Computed values

Q: What does PBE give for the (100) surface plane of CoFe (Cmmm) (slab thickness = 6.9 Å)?
A: The density of states within about 0.2 eV of the Fermi energy is 0.979 states/eV per atom, the spin polarization near E_F is -80.86 % and the largest local magnetic moment (spin contribution) is 3.043 Bohr magnetons.

Task: estimate the PBEsol result for a (100) slab of SrAl₄ (thickness ≈ 11 Å, In substituted for the outermost Al).
Answer: density of states within about 0.2 eV of the Fermi energy 0.293 states/eV per atom

Task: estimate the PBE result for the (100) surface plane of orthorhombic manganese phosphide (Pnma) (slab thickness = 7.8 Å).
Answer: density of states within about 0.2 eV of the Fermi energy 0.690 states/eV per atom, spin polarization near E_F -12.83 % and largest local magnetic moment (spin contribution) 2.405 Bohr magnetons

Q: What does PBEsol give for the (001) surface of PdSe2 (Pa-3) (6.3 Å film)?
A: The density of states within about 0.2 eV of the Fermi energy is 0.251 states/eV per atom.

Q: What does optB88-vdW give for lithium antimonide (Pm3̄m)?
A: The density of states within about 0.2 eV of the Fermi energy is 0.454 states/eV per atom.

Task: estimate the PBE result for a (001) slab of AlCu (roughly 13 angstroms thick, using the ordered phase's crystallographic axes).
Answer: density of states within about 0.2 eV of the Fermi energy 0.257 states/eV per atom

Q: What does PBEsol give for the (101̄0) surface plane of LuSc₂N₃ (P3̄m1) (slab thickness = 8.4 Å)?
A: The density of states within about 0.2 eV of the Fermi energy is 0.290 states/eV per atom.

Q: What does LDA give for a (100) slab of tin antimonide (thickness ≈ 9 Å, Pb substituted for the outermost Sn)?
A: The density of states within about 0.2 eV of the Fermi energy is 0.404 states/eV per atom.

Task: estimate the PBE result for the (10-10) surface of delafossite PdCoO2 (R-3m) (4.1 Å film).
Answer: density of states within about 0.2 eV of the Fermi energy 1.001 states/eV per atom

Q: What does vdW-DF-C09 give for the (010) surface plane of RhMnS₄ (P2₁/c) (slab thickness = 8.2 Å) (remark: doubtful)?
A: The density of states within about 0.2 eV of the Fermi energy is 0.417 states/eV per atom.

Q: What does LDA give for a (001) film of YS (about 11 Å thick)?
A: The density of states within about 0.2 eV of the Fermi energy is 0.516 states/eV per atom.

Q: What does PBE give for the (112̄0) surface plane of PdInSn₂ (P3̄m1) (slab thickness = 4.5 Å)?
A: The density of states within about 0.2 eV of the Fermi energy is 0.519 states/eV per atom.

Task: estimate the LDA result for the (001) surface of C49 TiSi2 (Cmcm) (7.2 Å film).
Answer: density of states within about 0.2 eV of the Fermi energy 0.445 states/eV per atom

Q: What does r²SCAN give for the (100) surface plane of CoNiSi₄ (Pmmn) (slab thickness = 7.5 Å)?
A: The density of states within about 0.2 eV of the Fermi energy is 0.380 states/eV per atom.

Task: estimate the PBEsol result for a (100) slab of titanium monoselenide (thickness ≈ 10 Å, B substituted for the outermost Se).
Answer: density of states within about 0.2 eV of the Fermi energy 0.730 states/eV per atom, spin polarization near E_F -15.07 % and largest local magnetic moment (spin contribution) 0.228 Bohr magnetons

Q: What does PBE+D3(BJ) give for an isolated sheet of VSnS₄ (P2/m) (number of layers: 1)?
A: The density of states within about 0.2 eV of the Fermi energy is 0.446 states/eV per atom, the spin polarization near E_F is 70.28 % and the largest local magnetic moment (spin contribution) is 0.825 Bohr magnetons.